Na₂AlH₅ [P4/mmm], +1.2% (110) biaxial strain / r2SCAN+rVV10 / hole effective mass (harmonic mean over directions) 0.911 m0 / optical transition energy (median) 7.550 eV / ΔE vs. the undeformed cell 0.713 meV per atom / average in-plane stress (tensile positive) 0.814 GPa
H₈Ni₃P₂O₁₂ [P2₁/c] / r2SCAN+rVV10 (remark: doubtful) / hole effective mass (harmonic mean over directions) 6.769 m0